First-principles data

- Yb4Os7Ge6 [Im-3m]: r2SCAN states at Fermi level with spin-orbit coupling 1.12 per eV per atom
- Sr5Au5Zn2 [C2/m]: r2SCAN states at Fermi level with spin-orbit coupling 0.49 per eV per atom
- Sr2MnPt3Sn4 [P-4m2]: r2SCAN states at Fermi level with spin-orbit coupling 0.43 per eV per atom
- V2CrCoIr2Al2 [P-4m2]: r2SCAN states at Fermi level with spin-orbit coupling 0.38 per eV per atom, cohesive energy with spin-orbit coupling 5.29 eV/atom
- GdThB8 [Cmmm]: r2SCAN states at Fermi level with spin-orbit coupling 0.16 per eV per atom
- CoIrAs6 [C2/m]: r2SCAN states at Fermi level with spin-orbit coupling 0.002 per eV per atom
- Y4Sb2AsSe [P2/m]: r²SCAN+rVV10 states at Fermi level with spin-orbit coupling 0.23 per eV per atom
- BaTa2As2 [I4/mmm]: r2SCAN states at Fermi level with spin-orbit coupling 0.43 per eV per atom
- Hf3Ni7 [P-1]: r2SCAN states at Fermi level with spin-orbit coupling 0.60 per eV per atom, cohesive energy with spin-orbit coupling 5.47 eV/atom
- Au5InGa [P4/mmm]: r2SCAN states at Fermi level with spin-orbit coupling 0.31 per eV per atom
- La6As2PTe3 [C2/m]: r²SCAN+rVV10 states at Fermi level with spin-orbit coupling 0.43 per eV per atom
- Ca2LaSb2 [P-3m1]: r²SCAN+rVV10 states at Fermi level with spin-orbit coupling 0.68 per eV per atom